Q: What does transition-state theory on RPBE with r2SCAN+rVV10's prefactor give for an isolated Mo adatom at the A step of stepped Cu(111) (square microfacet) (remark: the same calculation in r2SCAN+rVV10 missed its lab check on barriers; the adatom is metastable, as it's lower once it enters or rearranges the surface; the prefactor is assumed, and may be tenfold off)?
A: The rate per path of descending the step by exchange (25 °C) is 1.5e+08 s⁻¹, the rate per path of descending the step by exchange (100 °C) is 9e+08 s⁻¹, the rate per path of descending the step by exchange (250 °C) is 6.8e+09 s⁻¹ and the rate per path of descending the step by exchange (400 °C) is 2.1e+10 s⁻¹.

Q: What does transition-state theory on RPBE with r2SCAN+rVV10's prefactor give for a homoepitaxial Mo adatom at a close-packed step of Mo(110), Ru solute atoms sitting in every other site of the step edge (remark: the same calculation in r2SCAN+rVV10 missed its lab check on barriers; the added element's arrangement is assumed; the prefactor is assumed, and may be tenfold off)?
A: The rate per path of descending the step by exchange (25 °C) is 2100 s⁻¹, the rate per path of descending the step by exchange (100 °C) is 140000 s⁻¹, the rate per path of descending the step by exchange (250 °C) is 1.6e+07 s⁻¹ and the rate per path of descending the step by exchange (400 °C) is 2.2e+08 s⁻¹.

Task: estimate the transition-state theory on r2SCAN+rVV10 result for a single Re adatom at an A-type step on Re(0001) (remark: this method missed its lab check on barriers; the prefactor is assumed, and may be tenfold off).
Answer: rate per path of descending the step by exchange (25 °C) 0.24 s⁻¹, rate per path of descending the step by exchange (100 °C) 100 s⁻¹, rate per path of descending the step by exchange (250 °C) 100000 s⁻¹ and rate per path of descending the step by exchange (400 °C) 4.7e+06 s⁻¹

Task: estimate the transition-state theory on r2SCAN+rVV10 result for an isolated Ir adatom at an Ag-alloyed B-type step edge on Ir(111) (Ag in alternate edge sites) (remark: this method missed its lab check on barriers; the adatom is metastable, as it's lower once it enters or rearranges the surface; the added element's arrangement is assumed; the prefactor is assumed, and may be tenfold off).
Answer: rate per path of descending the step by exchange (25 °C) 11000 s⁻¹, rate per path of descending the step by exchange (100 °C) 510000 s⁻¹, rate per path of descending the step by exchange (250 °C) 4.2e+07 s⁻¹ and rate per path of descending the step by exchange (400 °C) 4.9e+08 s⁻¹

Task: estimate the transition-state theory on RPBE with PBEsol's prefactor result for a lone rhodium adatom at an A step on Rh(111) whose edge has magnesium in every second site (remark: the same calculation in r2SCAN+rVV10 missed its lab check on barriers; the adatom is metastable, as it's lower once it enters or rearranges the surface; the added element's arrangement is assumed; the prefactor is assumed, and may be tenfold off; only a scale, as the barrier is under 3 kT).
Answer: rate per path of descending the step by exchange (400 °C) 1.2e+11 s⁻¹

Q: What does transition-state theory on RPBE with r2SCAN+rVV10's prefactor give for a single Os adatom at an A-type step on Os(0001) (remark: the same calculation in r2SCAN+rVV10 missed its lab check on barriers; the prefactor is assumed, and may be tenfold off)?
A: The rate per path of descending the step by exchange (25 °C) is 5.1e-05 s⁻¹, the rate per path of descending the step by exchange (100 °C) is 0.13 s⁻¹, the rate per path of descending the step by exchange (250 °C) is 930 s⁻¹ and the rate per path of descending the step by exchange (400 °C) is 130000 s⁻¹.

Q: What does transition-state theory on RPBE give for an isolated Co adatom at the A step of stepped Ni(111) (square microfacet) (remark: the same calculation in r2SCAN+rVV10 missed its lab check on barriers; the prefactor is assumed, and may be tenfold off)?
A: The rate per path of descending the step by exchange (25 °C) is 9.6e+06 s⁻¹, the rate per path of descending the step by exchange (100 °C) is 1.2e+08 s⁻¹, the rate per path of descending the step by exchange (250 °C) is 2e+09 s⁻¹ and the rate per path of descending the step by exchange (400 °C) is 9.8e+09 s⁻¹.

Q: What does transition-state theory on PBEsol give for a single Ru adatom at a square-microfacet (A-type) step on Ru(0001) with Mg occupying every third site along its edge (remark: the same calculation in r2SCAN+rVV10 missed its lab check on barriers; the adatom is metastable, as it's lower once it enters or rearranges the surface; the added element's arrangement is assumed; the prefactor is assumed, and may be tenfold off)?
A: The rate per path of descending the step by exchange (25 °C) is 1900 s⁻¹, the rate per path of descending the step by exchange (100 °C) is 130000 s⁻¹, the rate per path of descending the step by exchange (250 °C) is 1.7e+07 s⁻¹ and the rate per path of descending the step by exchange (400 °C) is 2.6e+08 s⁻¹.

Task: estimate the transition-state theory on r2SCAN+rVV10 with RPBE's prefactor result for an isolated Ta adatom at the A step of stepped Co(0001) (square microfacet) (remark: this method missed its lab check on barriers; the prefactor is assumed, and may be tenfold off).
Answer: rate per path of descending the step by exchange (25 °C) 1.4e+09 s⁻¹, rate per path of descending the step by exchange (100 °C) 5.9e+09 s⁻¹, rate per path of descending the step by exchange (250 °C) 3.2e+10 s⁻¹ and rate per path of descending the step by exchange (400 °C) 8e+10 s⁻¹

Q: What does transition-state theory on PBEsol with r2SCAN+rVV10's prefactor give for a single Al adatom at an A-type step on Al(111) (remark: the same calculation in r2SCAN+rVV10 missed its lab check on barriers; the prefactor is assumed, and may be tenfold off; only a scale, as the barrier is under 3 kT)?
A: The rate per path of descending the step by exchange (25 °C) is 6.6e+11 s⁻¹, the rate per path of descending the step by exchange (100 °C) is 8.6e+11 s⁻¹, the rate per path of descending the step by exchange (250 °C) is 1.2e+12 s⁻¹ and the rate per path of descending the step by exchange (400 °C) is 1.4e+12 s⁻¹.

Q: What does transition-state theory on PBEsol give for a single Ru adatom at an A step (with a square microfacet) of Pt(111) (remark: the same calculation in r2SCAN+rVV10 missed its lab check on barriers; the adatom is metastable, as it's lower once it enters or rearranges the surface; the prefactor is assumed, and may be tenfold off; only a scale, as the barrier is under 3 kT)?
A: The rate per path of descending the step by exchange (400 °C) is 2.6e+11 s⁻¹.